Calculated properties

Compound, Space group, System, Method, Remark, Result
the reaction CH2NH2* → CH2* + NH2* on Si/Ti-terminated Ti5Si3(0001), -, -, harmonic transition-state theory on rev-vdW-DF2, this method missed its lab check on barriers; the program warned about an electronic state, base-10 logarithm of the forward reaction rate constant in s⁻¹ at 200 °C 6.9; base-10 logarithm of the forward reaction rate constant in s⁻¹ at 300 °C 8.1; base-10 logarithm of the forward reaction rate constant in s⁻¹ at 400 °C 9.0; log10 of the reverse reaction rate per site in s⁻¹ at unit coverages and 300 °C -1.4
reaction Sc(CH3NC(CH3)NCH2)Cp2* → ScCp2* + CH3NC(CH3)NCH2* on Sc/Si-terminated ScSi(010) (axes c < a < b), -, -, harmonic transition-state theory on RPBE//rev-vdW-DF2, "an adsorbate's ring lies on the surface, and has nearly left its metal; only an estimate, as no saddle converged", base-10 logarithm of the forward reaction rate constant in s⁻¹ at 200 °C 3.8; base-10 logarithm of the forward reaction rate constant in s⁻¹ at 300 °C 5.4; base-10 logarithm of the forward reaction rate constant in s⁻¹ at 400 °C 6.5
amorphous In-Ga oxide (In:Ga = 1:2), -, "O atom (of a hydroxyl; neighbours Ga at 1.92 Å (which has 4 O), Ga at 2.13 Å (5 O), In at 2.42 Å (6 O); H at 0.991 Å; 0.99 Å from the defect) at interstitial H (charge -1; as a hydroxyl; nearest metals Ga at 2.4 Å, Ga at 2.5 Å, Ga at 2.6 Å, Ga at 2.6 Å and In at 2.8 Å)", LAK on r2SCAN geometries, "such values missed their lab check; a learned potential made the glass; metals trap two of the electrons, and in HSE06 such forms are almost never as stable as charge +1; includes a lasting rearrangement of the glass", ¹⁷O quadrupole coupling constant (C_Q) 4.59 MHz; asymmetry parameter η of the electric field gradient tensor 0.87
reaction 2 Ni(s) + O2(g) → 2 NiO(s), -, -, RPBE//rev-vdW-DF2, not checked against measurements, "electronic energy change of the reaction, ΔE -2.08 eV; Gibbs free energy of reaction at 200 °C and 1 bar partial pressure of each gas -1.22 eV; Gibbs free energy of reaction at 300 °C and 1 bar partial pressure of each gas -1.05 eV; Gibbs free energy of reaction at 400 °C and 1 bar partial pressure of each gas -0.88 eV"
CaO, Fm-3m, "(211) surface, 15.6 Å slab, relaxed in the 1×1 cell, cut between atomic planes 0.98 Å apart, with Ca and O outermost on both sides", DFT-r2SCAN, may be a surface state, ionization potential (IP) of the highest occupied state 2.35 eV
Nb, Im-3m, "Ti-O pair (Ti on Nb's site and interstitial O), 108-site supercell", PBEsol on rescaled r2SCAN geometries, not checked against measurements, binding energy of the lowest-energy configuration found (positive = attractive) 0.541 eV
a single W adatom on two layers of pseudomorphic Mo on Ru(0001), -, -, transition-state theory on PBEsol, "not checked against measurements; the adatom is partly embedded, or the surface buckles under it; the added element's arrangement is assumed; the prefactor is assumed, and may be tenfold off", site-to-site jump frequency per path along the second-easiest direction at 25 °C 2.8e+06 s⁻¹; site-to-site jump frequency per path along the second-easiest direction at 100 °C 6.7e+07 s⁻¹; site-to-site jump frequency per path along the second-easiest direction at 250 °C 2.7e+09 s⁻¹; site-to-site jump frequency per path along the second-easiest direction at 400 °C 2.2e+10 s⁻¹
Q³ α-cristobalite SiO2(101) surface (4.9 SiOH nm⁻²), -, "band of the bend of CH bonded to two C and Ru (mixed with the skeletal bend at CH bonded to two C and Ru; the 6th highest in wavenumber of 6 such; 5 modes per cell) at the reacting site after the step O-H* + RuCpEt(CO)2 → O-Ru(C5H5)(CO)2* + C2H6, 1.6 nm² cell", rev-vdW-DF2, not checked against measurements; the product may have lower forms, out-of-plane IR intensity per cell 14 km/mol
zinc-blende GaAs, F-43m, "B on Ga's site next to Cu on Ga's site, charge -2, Cs symmetry, local vibrational mode: the highest of 3", DFT-r2SCAN, -, harmonic vibrational frequency 514 cm^-1; vibrational wavenumber in the harmonic approximation using a cell with 64 sites and a single k point 524 cm^-1; harmonic local-mode frequency with boron-10 substituted for the defect's boron-11 atom 537 cm^-1
orthorhombic dinickel silicide, Pnma, "Ti_i migration, axes b < a < c", PBEsol on r2SCAN geometries, "not checked against measurements; the whole cell distorts, so it may depend on the cell's size", "energy barrier for migration parallel to [010] 1.32 eV; Em (3D) 1.81 eV; formation energy of the highest transition state for Ti migration, referenced to bulk Ti 4.39 eV"
gaseous MgCl(NiPr2), -, name: chloro(diisopropylamido)magnesium, ωB97X-D3(BJ), -, Mg–Cl distance 2.187 angstrom; Mg–N distance 1.891 angstrom; Cl–Mg–N angle 180 °
Si(110):H (1 H per top Si), -, "etch step (*Si)(*SiH)SiF2 + HF(g) + HF(g) → (*Si)SiF3 + *SiH2 + HF(g) (HF breaking the Si-Si chain bond, with a second HF as the proton's relay; once the site has reacted with 1 HF), 1.25 nm² cell", HSE06-D3(BJ)//r2SCAN+rVV10, not checked against measurements; other bonds change too, ΣE(isolated products) − ΣE(isolated reactants) -0.55 eV; E(adsorbed products) − E(separated reactants) -0.82 eV; desorption energy E_des of the volatile product 0.26 eV
the transition state for diffusion of H into the N-terminated ε-TaN(10-11) surface, -, "the most weakly bound atom of an adsorbed layer of 9.5 H atoms/nm² (8 per cell), with the others left on the surface, between its most stable site up to 2.15 Å deep and that 2.15 to 4.3 Å deep", rev-vdW-DF2, -, "largest shift in a host atom's position caused by all hydrogen atoms in the cell 0.14 angstrom; lattice distortion energy of the host per cell, induced by all H atoms together 0.89 eV"
acid attack by aqueous H3O⁺ on the silicon nitride model cluster Si(NH2)2(OH)-NHSiH3 with hydrolysis of its Si–N bond, -, "2 further explicit waters, etchant at 1 mol/L, associative path", ωB97M-V/SMD//B3LYP-D4, this method missed its lab check, ΔE_elec of the reactant complex vs. separated reactants -92.4 kJ/mol; ΔE_elec of TS1 (Si-O formation) vs. separated reactants -78.1 kJ/mol; electronic energy of formation of the first intermediate (adduct) from the isolated reactants -99.0 kJ/mol; second-step (3 H transfers) transition-state electronic energy relative to the reactants at infinite separation -82.0 kJ/mol; ΔEel(separated reactants → adduct IM2) -158.4 kJ/mol; electronic energy of TS3 (Si–O bond formation) relative to separated reactants -118.3 kJ/mol
bulk GaP (F-43m) in which Se substitutes for 6.25% of the P (N_Se = 1.5×10²¹ cm⁻³), -, "periodic array of neutral dopants, at the undoped r2SCAN lattice, no spin-orbit coupling", TASK on r2SCAN geometries, not checked against measurements; the sampled k-points may miss some valleys, "Fermi level position above the CBM (pristine host, same electron density, compensating jellium) 0.330 eV"
amorphous indium gallium zinc oxide with an atomic ratio of In:Ga:Zn = 2:1:2, -, "O atom (bonded to 2 In and 1 Ga; 3.44 Å from the defect) at interstitial H (charge -1; as H on metal; nearest metals Zn at 1.6 Å, Ga at 1.8 Å, In at 2.8 Å, In at 3.1 Å and In at 3.3 Å)", LAK on r2SCAN geometries, such values missed their lab check; a learned potential made the glass; usually not the lowest form at this charge, ¹⁷O quadrupole coupling constant (C_Q) 5.38 MHz